- V(SO4)F (space group P-1): r²SCAN+U shifted to the HSE06 gap long-wavelength index of refraction 1.71, high-frequency dielectric constant 2.92, optical constant n at 589 nm 1.74, static electronic birefringence 0.065, double refraction for 589 nm light 0.076, νd 26
- β-tin tetraborate: r²SCAN shifted to the HSE06 gap long-wavelength index of refraction 1.91, high-frequency dielectric constant 3.65, optical constant n at 589 nm 1.94, static electronic birefringence 0.028, double refraction for 589 nm light 0.033, νd 41
- Cu2BeSnTe4 (space group I-4): r²SCAN+rVV10 shifted to the HSE06 gap long-wavelength index of refraction 3.39, high-frequency dielectric constant 11.5, optical constant n at 589 nm 2.94, static electronic birefringence 0.033, double refraction for 589 nm light 0.091, threshold energy for direct absorption of 1 per micrometer 1.03 eV
- Ba3In2(AsO4)4 (space group P21/c): r²SCAN shifted to the HSE06 gap long-wavelength index of refraction 1.77, high-frequency dielectric constant 3.14, optical constant n at 589 nm 1.80, static electronic birefringence 0.006, double refraction for 589 nm light 0.006, νd 49